DFT results

r²SCAN-D4/SMD//B3LYP-D4 with 12 explicit outer waters gives the aqueous equilibrium [Fe(CN)4(H2O)2]⁻ + CN⁻ ⇌ [Fe(CN)5(H2O)]²⁻ + H2O (ligand, in any protonation state: cyanide) (remark: the same calculation in ωB97M-V/SMD missed its lab check; the method's mean absolute error on like measurements is 1.9 log units) a log10 of the binding constant at 25 °C of 11.4.
r²SCAN gives an In atom (bonded to 4 O and 1 H; to 5 O without the defect; 1.96 Å from the defect) at an O vacancy holding two H (charge +2; as one H on metal and a hydroxyl; the missing O was bonded to 1 In, 1 Ga and 1 Zn; nearest metals In at 2.0 Å, Ga at 2.0 Å, Zn at 2.5 Å, Zn at 2.9 Å and Ga at 2.9 Å) in amorphous InGaZnO$_4$ quenched at 3 K/ps (remark: not checked against measurements; a learned potential made the glass; without the cell's charged background, about 0.2 eV higher per unit of positive charge; with the core hole its sign may differ) an initial-state In 1s binding-energy shift (relative to its element's mean in the defect-free film) of 1.10 eV and an initial-state In 1s binding-energy shift (relative to the same atom without the defect) of 0.66 eV.
RPBE//rev-vdW-DF2 predicts that the reaction Rh(acac)(CO)2* + O* → Rh(acac)(CO)* + CO2* on Rh(211) (acac: acetylacetonate) (remark: the path may rise further; only an estimate, as no saddle converged) has an activation barrier from the separately adsorbed reactants of 2.47 eV.
r²SCAN+rVV10 gives the reaction PH3 → PH2* + H* (with the H going to the surface's O, opening one of the surface's Si-O bonds) on methylated amorphous SiO2 (a model of SiOCH), with 2.8 Si-CH3 and 1.4 OH per nm² (1.45 nm² cell) (remark: one patch of a glass that a learned potential made; the slab may have a lower form) a H-O distance at the transition state (a bond that the reaction forms) of 1.05 Å, a P-Si distance at the transition state (a bond that the reaction forms) of 2.70 Å, a P-H distance at the transition state (a bond that the reaction breaks) of 1.93 Å, a O-Si distance at the transition state (a bond that the reaction breaks) of 1.87 Å and a lower bound on the transition state's imaginary frequency of 256 cm-1.
ωB97M-V/C-PCM//B3LYP-D4 with no outer waters gives the aqueous equilibrium [TiO(OH)4]²⁻ + HF ⇌ [TiOF(OH)3]²⁻ + H2O (remark: not checked against measurements, and ωB97M-V/SMD's mean absolute error on binding constants is 8.1 log units) a log10 of the equilibrium constant at 25 °C of 14.3.
a collision-limit estimate on ωB97M-V//PBE0-D3(BJ) predicts that the gas-phase reaction [ZnCl(OMe)]2 → 2 ZnCl(OMe) (remark: not checked against measurements) has a log10 of an upper bound on the high-pressure rate constant in s⁻¹ (200 °C) of -2.2, a log10 of an upper bound on the high-pressure rate constant in s⁻¹ (300 °C) of 1.5 and a log10 of an upper bound on the high-pressure rate constant in s⁻¹ (400 °C) of 4.1.
r²SCAN-D4//ωB97X-D3(BJ) predicts that electron-impact ion-pair formation from gas-phase AsOBr$_3$ giving rearranged AsOBr$_2$⁺ and Br⁻ (remark: not checked against measurements) has a thermochemical threshold energy at 0 K of 8.05 eV.
DD-r²SCAN predicts that the Mn$_{Si}$ defect in zinc-blende SiGe (F$\bar{4}$3m) (an ordered alloy, net spin 2 μB at charge +1 and 3 μB at charge 0) (remark: may be a broken-symmetry spin state; such values missed their lab check) has a vertical emission energy if radiative (electron capture at charge +1) of 0.95 eV, a vertical photoionization energy (electron release from charge 0) of 1.06 eV and a vertical photoionization energy (hole release from charge +1) of 0.15 eV.
harmonic transition-state theory on rev-vdW-DF2 gives W(C$_2$H$_5$)F$_5$(ads) → W(C$_2$H$_4$)F$_5$(ads) + H(ads) on the W(110) surface (remark: this method missed its lab check on barriers; a bond is so stretched that an adsorbate may be little more than its pieces; only an estimate, as no saddle converged; a reactant or product has no intact minimum) a log10 of the backward rate constant in s⁻¹ (300 °C, per site at unit coverages) of 1.5.
r²SCAN+rVV10 with HSE06 band edges + a hydrogenic model with r²SCAN's band mass predicts that the Zn$_{i}$ defect in alpha-tin(II) oxide (P4/nmm) (in the growth that favours it most, with chemical potentials relative to the elements of -0.41 eV for Zn) (remark: an unsure finite-size correction; a lower state may be missing; not checked against measurements) has a formation energy with Fermi level at valence band top (charge +1) of 2.69 eV and a formation energy with Fermi level at valence band top (charge 0) of 2.95 eV.
r²SCAN predicts that an O atom (bonded to 3 In and 1 Zn; 3.89 Å from the defect) at interstitial H (charge +1; as a hydroxyl; nearest metals Zn at 2.5 Å, Zn at 2.6 Å, In at 2.7 Å, In at 2.8 Å and Ga at 2.9 Å) in amorphous phase of In-Ga-Zn-O with 1:1:2 cation stoichiometry (remark: not checked against measurements; a learned potential made the glass; includes a lasting rearrangement of the glass; without the cell's charged background, about 0.2 eV higher per unit of positive charge; with the core hole its sign may differ) has an initial-state O 1s binding-energy shift (relative to its element's mean in the defect-free film) of 0.36 eV and an initial-state O 1s binding-energy shift (relative to the same atom without the defect) of 0.23 eV.
r²SCAN+rVV10 gives the reaction GaBr2* + F* → Ga vacancy + GaFBr2(g) at a top Ga atom (originally bonded to 3 F and 2 O) on fluorinated β-Ga$_2$O$_3$(010), θ(F) = 11.6 nm⁻² (1.37 nm² cell) (remark: not checked against measurements; a state may be metastable; the surface is metastable, as it has a lower form) a desorption energy of the etch product of 4.47 eV.
r²SCAN ΔSCF on r²SCAN+rVV10 geometries gives a surface Al atom (bonded to 4 O, and to O of the adsorbate; 2.4 Å below the adsorbate-free surface's top heavy atom) beside reacted atomic O (turned into HO2 (with OH from the slab, on Al)) on a-Al$_2$O$_3$ functionalized with OH at 7.2 groups/nm² (coverage 0.90 per nm²) (remark: one small patch, and a learned potential made the glass; the surface is metastable, as it has a lower form; its calibration, in a metal, may not carry over; other products may be lower) a core-level Al 2p3/2 binding energy (from the vacuum level of the adsorbate-free surface, calibrated to one measured line) of 79.86 eV.
r²SCAN+rVV10 gives the reaction HfCl4 → HfCl3* + Cl* at a full inhibitor layer of ethanol (bound by EtOH + OH* → C2H5O* + H2O; 5.9 per nm²), less one molecule per cell, on amorphous HfO$_2$ with 6.7 OH per 100 Å² of surface (1.19 nm² cell) (remark: not checked against measurements; one patch of a glass that a learned potential made; the top may be a constrained point on the way into the layer) a transition-state energy (relative to the separated reactants) of -0.99 eV and a shift of the transition-state energy by the inhibitor (inhibited less uninhibited surface, each at its best site) of 1.28 eV.
HSE06-D3(BJ)//r²SCAN+rVV10 predicts that the reaction La* + TMEDA(g) → La(TMEDA)* (TMEDA = tetramethylethylenediamine) at a top La atom (originally bonded to 9 F) on (0001) LaF$_3$ (1.33 nm² cell) (remark: not checked against measurements) has a reaction energy of the ligand's uptake of -1.42 eV.
LDA on r²SCAN+rVV10 geometries predicts that the 180° domain wall on (100) in tetragonal BaTiO3 (at -2.5% biaxial strain across the polar axis) (remark: not checked against measurements) has a wall energy of 29.5 mJ/m².
HSE06 on r²SCAN geometries gives an O atom (bonded to 3 In; to 4 In without the defect; 3.66 Å from the defect) at an O vacancy holding two H (charge +2; as one H on metal and a hydroxyl; the missing O was bonded to 4 In; nearest metals In at 2.1 Å, In at 2.5 Å, In at 2.8 Å, In at 2.9 Å and In at 3.5 Å) in non-crystalline In$_2$O$_3$ (remark: such values missed their lab check; a learned potential made the glass) a quadrupole coupling C_Q of ¹⁷O of 2.48 MHz.
r²SCAN-D4//ωB97X-D3(BJ) predicts that the gas-phase reaction MoOCl4 + Si(OOH)(OSiH3)3 → Mo(OOSi(OSiH3)3)(OH)Cl4 (second reactant: a molecular model of a hydroperoxide; surface modeled: silica) (remark: not checked against measurements; another of the model's groups binds in the highest saddle, which may lie too low) has an activation enthalpy at 298 K (from separated reactants, singlet path) of 73.4 kJ/mol.
r²SCAN+rVV10 gives the reaction [C6H17N2Si]* + Hf(NEtMe)4 → NEtMe* + [C6H17N2Si]Hf(NEtMe)3* (Hf(NEtMe)4 = tetrakis(ethylmethylamido)hafnium) at a full inhibitor layer of bis(dimethylamino)dimethylsilane (bound by SiMe2(NMe2)2 → SiC6H17N2* + ½ H2; 1.9 per nm²), less one molecule per cell, on clean Ru(0001) (1.57 nm² cell) (remark: not checked against measurements; from a constrained structure, not a true saddle) a transition-state energy (relative to the separated reactants) of 1.36 eV and an activation barrier (from the adsorbed state) of 2.79 eV.
rev-vdW-DF2 gives an adlayer of Me-amd on Si-terminated NiSi2(111) (1.54 nm² cell, Me-amd: N,N'-dimethylacetamidinate) a work function (0.7 per nm²) of 3.62 eV, a mean Bader charge per adsorbate (0.7 per nm²) of -0.83 e, a work function (1.3 per nm²) of 2.85 eV, a mean Bader charge per adsorbate (1.3 per nm²) of -0.87 e, a work function (2.0 per nm²) of 2.40 eV and a mean Bader charge per adsorbate (2.0 per nm²) of -0.90 e.
r²SCAN+rVV10 gives monoclinic (P21/c) HfO2 with Er on 6.25% of the cation sites and compensating vacancies on 1.56% of the O sites (stress-free, one quasi-random Hf30Er2O63 cell) an effective coordination number of Er of 6.8, a mean bond length of Er of 2.256 Å, an effective coordination number of Hf of 6.6, a mean bond length of Hf of 2.122 Å, an effective coordination number of O of 3.4 and a mean bond length of O of 2.129 Å.
B2GP-PLYP-D3(BJ)//ωB97X-D3(BJ) predicts that the reaction InH$_3$(g) → InH$_2$(g) + H(g) (remark: not checked against measurements) has a bond dissociation energy at 0 K of 2.95 eV.
LDA predicts that a (110)-oriented SrTiO$_3$/BaZrO$_3$ perovskite superlattice (1 and 1 cation planes in turn, stress-free, space group Fmm2, pseudocubic axes a ≤ b) (remark: not checked against measurements) has a lattice constant a of 3.989 Å, a lattice constant b of 3.989 Å, a lattice constant c of 4.083 Å, a volume per formula unit of 64.97 Å³, a mean bond angle at the anions that join octahedra of 167.8 degrees and a largest deviation of a cell angle from 90° of 0.1 degrees.
optB86b-vdW on r²SCAN geometries predicts that the Si$_{Ru}$ defect in ruthenium monoaluminide (Pm$\bar{3}$m) (rich limits set by the pure elements or spontaneous vacancies, ignoring other compounds) (remark: not checked against measurements) has a solution energy (Ru-rich, Si from bulk Si) of 0.71 eV and a solution energy (Al-rich, Si from bulk Si) of -0.54 eV.